{"formula": "C10H18F6N4Si", "sg": "P21/c", "xc": "r²SCAN+rVV10", "energy above the convex hull [meV per atom]": 163, "energy of cohesion [eV atom⁻¹]": 4.53, "crystal density [g cm⁻³]": 1.71}
{"formula": "MoCoRu2", "sg": "P4/mmm", "xc": "r²SCAN", "spectral reflectance R(λ) at 450 nm [%]": 70, "spectral reflectance R(λ) at 550 nm [%]": 71, "spectral reflectance R(λ) at 633 nm [%]": 71, "spectral reflectance R(λ) at 650 nm [%]": 71}
{"formula": "rubidium copper zinc selenide RbCuZnSe2", "sg": "Cmme, #67", "xc": "r²SCAN+rVV10", "Bader volume averaged over Rb sites [Å³]": 27.9, "Bader volume averaged over Cu sites [Å³]": 18.1, "Bader volume averaged over Zn sites [Å³]": 13.8, "Bader volume averaged over Se sites [Å³]": 32.9}
{"formula": "rubidium manganese indium chloride RbMnInCl4", "sg": "P21/m, #11", "xc": "r²SCAN+U+rVV10", "unsigned quadrupole coupling constant (QCC) of Mn [MHz]": 7.11, "highest Mn NQR frequency [MHz]": 2.09, "In-site Vzz [×10²¹ V/m²]": -5.24, "quadrupole asymmetry parameter for indium": 0.60, "unsigned quadrupole coupling constant (QCC) of In [MHz]": 97.9, "highest In NQR frequency [MHz]": 15.8}